First-principles data

At the r²SCAN level, a neutral tin vacancy defect (v_Sn) (site 1 of 6) in rhombohedral Sn₆GeSi₃ (R3m) (calculated in a cell of 30 atoms) (remark: doubtful: a label or description may not fit the structure that was computed) shows a density of states within about 0.4 eV of the Fermi level of 0.254 states/eV per atom.
At the GGA-PBEsol level, the (11-20) surface of V4InGaC2 (P-6m2) (7.4 Å film) shows a density of states within about 0.2 eV of the Fermi level of 0.828 states/eV per atom.
At the SevenNet-l3i5+D3(BJ) (machine-learned potential) level, arsenic replacing selenium (As_Se) (next to 3 Zr) in trigonal ZrSn₃S₆Se₂ (P3m1) (substitution level 1/6) shows a substitution energy of 1.65 eV.
At the HSE level, zinc replacing gold (Zn_Au) (11-fold site) in rhombohedral Au₂CuSn (R3m) (3.85% Zn doping) (remark: doubtful) shows a density of states within about 0.4 eV of the Fermi level of 0.240 states/eV per atom.
According to rev-vdW-DF2, a neutral selenium vacancy defect (v_Se) (next to 2 Hf and 1 Ta) in triclinic TiHfTaSe₆ (P1) (36-atom supercell, elemental reference states) (remark: doubtful: it includes the strain energy of another functional's geometry) has a formation energy of 2.89 eV.
At the HSE level, a (112̄0) slab of rhombohedral InGa₃PAs₃ (R3m) (6.1 Å thick) shows a mean distance to the nearest neighbour of 2.440 Å, a distance between the film's outermost nuclei of 4.856 Å and a shortest distance between two atoms of 2.344 Å.
At the HSE level, a (1 0 0) slab of tetragonal IrCoNi₂Al₄ (I4mm) (4.0 Å thick) shows a density of states within about 0.2 eV of the Fermi level of 0.459 states/eV per atom.
According to PET-OMat-S (machine-learned potential), molybdenum replacing niobium (Mo_Nb) (site 1 of 2) in triclinic Nb₃Ni₅Sb₅ (P1) (substitution level 1/6) has a substitution energy of 1.22 eV.
At the r2SCAN+rVV10 level, tin replacing bismuth (Sn_Bi) in triclinic MnBiNbO₅ (P1) (substitution level 1/4) (remark: doubtful) shows a calculated widest gap near the Fermi level of 1.051 eV.
Measurements on bulk TlCl (Pm-3m) find a band gap of 3.22 eV (indirect). According to HSE, a (0 0 1) slab of cubic TlCl (thallium(I) chloride) (Fm3̄m) (15.8 Å thick) has a calculated band gap of 3.50 eV.
At the r²SCAN level, the (100) surface of Ba3Ge4 (Immm) (10.6 Å film) shows a surface energy of 0.40 J/m2.
At the EAM (force field) level, a (1 1 0) slab of tetragonal Fe₂PtAu (P4/mmm) (3.8 Å thick) shows a surface energy of 2.06 J/m2.
At the DFT-LDA level, rhombohedral BiSb₂Te₄ (R3̄m) (remark: without LO-TO splitting) shows a highest zone-center phonon frequency of 139 cm-1.
At the r2SCAN+D3(BJ) level, monoclinic ZrAg₄ (C2/m) shows a density of states within about 0.4 eV of the Fermi level of 0.414 states/eV per atom.
At the GGA-PBEsol level, a (101̄1) slab of fcc gold (12.1 Å thick) shows a mean distance to the nearest neighbour of 2.873 Å, a distance between the film's outermost nuclei of 9.378 Å and a shortest distance between two atoms of 2.865 Å.
According to rev-vdW-DF2, monoclinic PdSiS₃ (C2/m) has a formation energy of -0.62 eV/atom.
At the optB86b-vdW level, cubic ScZrNi₂ (Fm3̄m) (remark: doubtful: it includes the strain energy of another functional's geometry) shows a formation energy of -0.46 eV/atom.
According to HSE, the (010) surface of InAl2As3 (Cc) (12.3 Å film) has an ionization energy of 5.61 eV.
At the GGA-PBEsol level, the (100) surface of K2PdTe2 (Immm) (6.0 Å film) shows a surface energy of 0.59 J/m2.
According to r²SCAN, orthorhombic BaHSeI (Cmc2₁) (remark: doubtful) has a mean electron effective mass of 0.71 m_e.
At the DFT-LDA level, a neutral nickel vacancy defect (v_Ni) in tetragonal Hf₂RhNiCu₂Al₂ (P4̄m2) (calculated in a cell of 32 atoms) shows a density of states within about 0.4 eV of the Fermi level of 0.539 states/eV per atom.
Experimentally, undoped LuVO4 (I41/amd) has a band gap of 3.8 eV (single crystal). According to TM, lanthanum replacing lutetium (La_Lu) in zircon-type lutetium orthovanadate (I4₁/amd) (substitution level 1/6) has a calculated widest gap near the Fermi level of 3.051 eV and a calculated gap between filled and empty levels of 3.051 eV.
At the r2SCAN+SOC level, CsCl-type VTc shows a formation energy of -0.45 eV/atom.
At the r²SCAN level, a neutral Ca vacancy in CaRhZn (C2/m) (36-atom cell, from the pure elements) shows a formation energy of 1.32 eV.
At the HSE level, H substituting for O in HfGeO4 (I41/a) (1 in 16) shows a calculated widest gap near the Fermi level of 3.122 eV, a calculated gap between filled and empty levels of 1.402 eV, a net spin moment of the cell of 1 μB and a largest spin moment on one atom of 0.178 μB.
According to mBEEF, orthorhombic Nb₄Pt (Fmmm) (remark: doubtful: it includes the strain energy of another functional's geometry) has a formation energy of -0.26 eV/atom.
According to GGA-PBEsol, trigonal Pb₆Se₅Te (P3̄m1) (remark: doubtful: the gap is so narrow that the bands may be inverted) has a hole mass (harmonic mean over directions) of 0.099 m_e.
At the GGA-PBEsol level, a (1 1 0) slab of tetragonal Ru₄CoAl₅ (P4/mmm) (8.3 Å thick) shows a surface energy of 2.50 J/m2.
According to r²SCAN, tetragonal CsNa₂CuS₂ (I4/mmm) has a calculated smallest direct gap of 2.979 eV.
At the GGA-PBEsol level, orthorhombic Cs₄Ba₂Cl₄IBr₃ (Amm2) (remark: doubtful) shows a hole mass (harmonic mean over directions) of 2.471 m_e.
At the HSE level, monoclinic Sc₄Cu₄PO₇ (Cm) (pair in the close arrangement) (remark: doubtful: the moment doesn't fit the electron count, so bands are partly filled on this k-mesh) shows a calculated widest gap near the Fermi level of 1.523 eV, a calculated gap between filled and empty levels of 0.000 eV, a net spin moment of the cell of 0.519 μB and a largest spin moment on one atom of 0.236 μB.
According to MACE-MPA-0 (machine-learned potential), a neutral hafnium vacancy defect (v_Hf) (site 2 of 2) in monoclinic TiHf₂NbC₄ (P2/m) (32-atom supercell, elemental reference states) has a formation energy of 6.90 eV.